[r2SCAN ΔSCF on r2SCAN+rVV10 geometries] bare TiO2 rutile (110) surface, C atom (in C5HF6O2; bonded to H and 2 C) of reacted hexafluoroacetylacetone (enol) (split into C5HF6O2 (on Ti) and H (on O)), adsorbed at a surface density of 0.87 × 10¹⁴ per cm² (remark: its lab check passed, but had no case like this; other products may be lower): C 1s binding energy (referenced to the vacuum level of the adsorbate-free surface, calibrated to one measured line) = 290.46 eV
[r2SCAN] magnesium at the coincidence-lattice interface between the (001) faces of W and TiN, most favorable segregation site, 1 solute per 0.80 nm², supercell with 8:9 surface cells, rotation angle 45°, in-plane strains in TiN of -0.2% and -0.2% (remark: an idealized interface, with no sites tried inside the TiN): smallest Mg-N spacing around the Mg solute = 2.59 Å, smallest Mg-Ti spacing around the Mg solute = 2.66 Å, smallest Mg-W spacing around the Mg solute = 2.73 Å, QTAIM charge of the Mg solute = 1.55 e, Mg solute Voronoi volume = 16.5 Å^3
[B3LYP-D4/C-PCM] the first transition state in the aqueous cleavage of the Si-N bond of Si(OH)2F-NHSiH3 (a cluster model of silicon nitride) by two HF, 3 further explicit waters, etchant at 1 mol/L, its parts already together, associative path; at this point: Si-F forms: Si–N distance to the leaving group = 1.818 Å, magnitude of the imaginary vibrational frequency = 132 cm⁻¹, bond-forming Si–F distance = 2.340 Å, entering group–reaction centre–leaving group angle = 76 deg
[HSE06 on r2SCAN geometries] AlSb (F-43m) with C on 3.12% of the Sb sites (5.4×10²⁰ cm⁻³), periodic array of neutral dopants, at the undoped r2SCAN+rVV10 lattice, no spin-orbit coupling (remark: not checked against measurements): ΔE of the lowest split CBM level (doped minus undoped) = -0.037 eV, spectral weight of the lowest CBM-derived level = 54 %, doping-induced shift of the second-lowest level of the split conduction band edge = 0.073 eV, spectral weight of the second-lowest level of the split conduction band edge = 37 %
[r2SCAN+rVV10] hexagonal tungsten disulfide [P63/mmc, no. 194], 2H structure, tensile strain applied along [0001], other strain components free to relax: transverse strain perpendicular to the loading direction and to [2-1-10] at 1% tensile strain = 0.0 %, transverse strain perpendicular to the loading direction and to [2-1-10] at 2.5% tensile strain = -0.1 %, transverse strain perpendicular to the loading direction and to [2-1-10] at 5% tensile strain = -0.1 %, transverse strain perpendicular to the loading direction and to [2-1-10] at 7.5% tensile strain = -0.1 %, transverse strain perpendicular to the loading direction and to [2-1-10] at 8.8% tensile strain = -0.1 %, transverse strain perpendicular to the loading direction and to [2-1-10] at 10% tensile strain = -0.1 %
[HSE06-D3(BJ)//r2SCAN+rVV10] (10-10) face of α-quartz SiO2 carrying 7.6 vicinal silanol groups per nm², etch step (*O)SiF3 + H2O(g) → *OH + SiF3(OH)(g) (H2O breaking the last Si-O back bond; once the site has reacted with 2 HF), simulation cell of 1.31 nm²: lowest unoccupied energy level of the slab relative to vacuum after the reaction step and removal of any gaseous product = -2.06 eV
[r2SCAN ΔSCF on r2SCAN+rVV10 geometries] bare MgO(100), N atom (bonded to H, C and Si, and to Mg of the surface; one of 2 alike) of intact adsorbed SiH2(NHtBu)2, coverage 0.71 per nm² (remark: its lab check passed, but had no case like this): N 1s binding energy (referenced to the vacuum level of the adsorbate-free surface, calibrated to one measured line) = 402.63 eV
[rev-vdW-DF2] the reaction Zr(N(CH3)2)3(Cp)* + H* → Zr(N(CH3)2)2(Cp)* + HN(CH3)2* on Si-terminated ZrSi2(021) (axes c < a < b) (remark: this method puts whole depositions too far uphill): ΔE_rxn (species adsorbed separately) = -1.15 eV